Calculated properties

1. Ga4P3As in Cmc21, neutral As vacancy, 32-atom cell: DFT (PBEsol) (remark: doubtful: the moment doesn't fit the electron count, so bands are partly filled on this k-mesh) net spin magnetic moment per cell 0.700 μB, maximum atom-resolved spin moment 0.070 μB
2. Na2S2O7 in P-1, neutral O vacancy (site 7 of 7), 44-atom cell: DFT (r2SCAN) calculated largest spacing between adjacent energy levels near the Fermi level 4.862 eV, calculated HOMO-LUMO energy gap ΔE_HL 4.862 eV
3. CaMg8Rh4 in C2/m, neutral Mg vacancy (next to 6 Mg and 4 Rh), 26-atom cell, from the pure elements: PET-OMAD-S (machine-learned potential) defect formation enthalpy ΔH_f 1.7 eV
4. monoclinic Nb5 Ta6(001) surface in C2/m, 6.2 Å thick: hybrid DFT (HSE06) (remark: doubtful: it includes the strain energy of another functional's geometry) surface energy per unit area 2.9 J/m^2
5. triclinic Cd1 H3 I3 S1 in P1: rVV10 compression modulus 11 GPa
6. rhombohedral Al4 As4 Cd1 Se1 in R3m, Ge_As center (site 1 of 4), sublattice concentration 1/16: r²SCAN+D3(BJ)-ATM (remark: doubtful: the moment doesn't fit the electron count, so bands are partly filled on this k-mesh) net spin magnetic moment per cell 0.777 μB, maximum atom-resolved spin moment 0.193 μB
7. tetragonal As1 Gd1 O1 Zn1 in P4/nmm, neutral As_Gd center, 32 atoms/cell: DD-PBE0 calculated largest spacing between adjacent energy levels near the Fermi level 1.397 eV, calculated HOMO-LUMO energy gap ΔE_HL 1.397 eV, net spin magnetic moment per cell 49 μB, maximum atom-resolved spin moment 6.895 μB
8. NiAgCu2Al6 in Cm: DFT (LDA) mean density of states in a window of roughly ±0.4 eV centred on E_F 0.252 states/eV per atom